Task: estimate the DFT-r2SCAN result for W31Ag in Fm-3m.
Answer: density 18.91 g/cm³, energy above competing phases 84 meV/atom, cohesive energy 7.72 eV/atom and states at Fermi level 0.42 per eV per atom

Task: estimate the r²SCAN+rVV10 result for cubic lanthanum titanium trioxide.
Answer: density 6.46 g/cm³, energy above competing phases 38 meV/atom, cohesive energy 7.09 eV/atom and states at Fermi level 0.40 per eV per atom

Q: What does DFT-r2SCAN give for natisite-type TiNa$_2$GeO$_5$?
A: The density is 3.61 g/cm³, the energy above competing phases is -12 meV/atom and the cohesive energy is 5.19 eV/atom.
As measured, it has a density of 3.56 g/cm³ (single crystal, X-ray density, X-ray diffraction).

Q: What does DFT-r2SCAN give for hexagonal BaGaBO$_3$F$_2$ in P6$_3$/m?
A: The density is 5.08 g/cm³, the energy above competing phases is -17 meV/atom and the cohesive energy is 5.72 eV/atom.

Q: What does DFT-r2SCAN give for orthorhombic titanium phosphide Ti$_5$P$_3$ in Pnma?
A: The density is 4.70 g/cm³, the energy above competing phases is 22 meV/atom, the cohesive energy is 5.42 eV/atom and the states at Fermi level is 0.56 per eV per atom.
In experiments on Ti5P3 (P63/mcm), the density is 4.82 g/cm³ (X-ray).

Q: What does DFT-r2SCAN give for orthorhombic Sr-Ni-In compound Sr$_3$Ni$_2$In$_3$ in Cmcm?
A: The density is 5.59 g/cm³, the energy above competing phases is 89 meV/atom, the cohesive energy is 3.07 eV/atom and the states at Fermi level is 0.52 per eV per atom.

Task: estimate the DFT-r2SCAN result for monoclinic bismuth niobium oxide BiNb$_3$O$_9$ in P2$_1$/m.
Answer: density 6.27 g/cm³, energy above competing phases 13 meV/atom and cohesive energy 6.23 eV/atom

Task: estimate the DFT-r2SCAN result for monoclinic Y$_4$CO$_3$ in P2/c.
Answer: density 5.95 g/cm³, energy above competing phases 41 meV/atom, cohesive energy 6.64 eV/atom and states at Fermi level 0.25 per eV per atom

Task: estimate the DFT-r2SCAN result for tetragonal Ir$_5$Mg$_2$GeB$_2$ in P4/mbm.
Answer: density 14.20 g/cm³, energy above competing phases -77 meV/atom, cohesive energy 6.06 eV/atom and states at Fermi level 0.12 per eV per atom

Task: estimate the DFT-r2SCAN result for TiIrZn in P-3m1.
Answer: density 11.63 g/cm³, energy above competing phases -33 meV/atom, cohesive energy 5.13 eV/atom and states at Fermi level 0.23 per eV per atom

Task: estimate the DFT-r2SCAN result for cubic Ba-Os-Ga compound BaOsGa$_3$ in Pm$\bar{3}$m.
Answer: density 7.81 g/cm³, energy above competing phases -41 meV/atom, cohesive energy 4.19 eV/atom and states at Fermi level 0.37 per eV per atom

Task: estimate the r²SCAN+rVV10 result for orthorhombic yttrium iron telluride Y$_5$Fe$_2$Te$_2$ in Cmcm.
Answer: density 5.91 g/cm³, energy above competing phases 22 meV/atom, cohesive energy 4.77 eV/atom and states at Fermi level 0.40 per eV per atom

Q: What does r²SCAN+D4 give for orthorhombic neodymium telluride NdTe$_5$ in Pnma?
A: The density is 6.12 g/cm³, the energy above competing phases is 61 meV/atom and the states at Fermi level is 0.17 per eV per atom.

Task: estimate the r²SCAN+rVV10 result for orthorhombic bismuth gallium oxide Bi$_3$GaO$_6$ in Cmc2$_1$.
Answer: density 8.65 g/cm³ and cohesive energy 4.26 eV/atom

Task: estimate the r²SCAN+rVV10 result for monoclinic yttrium uranium oxide Y$_3$U$_2$O$_{10}$ in C2/m.
Answer: density 8.02 g/cm³, energy above competing phases 2 meV/atom and cohesive energy 7.38 eV/atom

Task: estimate the r²SCAN+rVV10 result for SrEr2Se4 in Pnma.
Answer: density 6.53 g/cm³ and energy above competing phases -35 meV/atom
Experimentally, it has a density of 6.44 g/cm³ (CaFe2O4 type, X-ray density).

Q: What does r²SCAN+rVV10 give for monoclinic C$_6$H$_4$B$_2$N$_2$SeCl$_6$ in C2/c?
A: The density is 2.10 g/cm³, the energy above competing phases is 192 meV/atom and the cohesive energy is 4.65 eV/atom.

Q: What does r²SCAN+rVV10 give for orthorhombic nickel platinum telluride NiPt$_2$Te$_2$ in Ibam?
A: The density is 12.75 g/cm³, the energy above competing phases is 168 meV/atom, the cohesive energy is 4.58 eV/atom and the states at Fermi level is 0.47 per eV per atom.

Q: What does DFT-r2SCAN give for orthorhombic Lu$_3$BC$_3$ in Cmcm?
A: The density is 9.81 g/cm³, the energy above competing phases is -43 meV/atom, the cohesive energy is 6.64 eV/atom and the states at Fermi level is 0.11 per eV per atom.

Q: What does DFT-r2SCAN give for monoclinic Zr$_{48}$Ge$_{16}$C in P2 (spin-unpolarized)?
A: The density is 6.78 g/cm³, the cohesive energy is 5.87 eV/atom and the states at Fermi level is 0.902 per eV per atom.

Q: What does r²SCAN+rVV10 give for rhombohedral AlZnPS in R3m?
A: The density is 3.25 g/cm³, the energy above competing phases is -8 meV/atom and the cohesive energy is 3.87 eV/atom.

Task: estimate the r²SCAN+rVV10 result for orthorhombic Ag(C$_6$H$_6$)(ClO$_4$) in Cmcm.
Answer: density 2.68 g/cm³, energy above competing phases 669 meV/atom and cohesive energy 4.29 eV/atom

Q: What does DFT-r2SCAN give for D023 Pd$_3$Mn?
A: The density is 10.44 g/cm³, the energy above competing phases is -4 meV/atom, the cohesive energy is 4.24 eV/atom and the states at Fermi level is 0.77 per eV per atom.

Task: estimate the DFT-r2SCAN result for hexagonal cerium osmium boride CeOs$_3$B$_2$ in P6/mmm.
Answer: density 15.11 g/cm³, energy above competing phases 42 meV/atom, cohesive energy 7.19 eV/atom and states at Fermi level 0.68 per eV per atom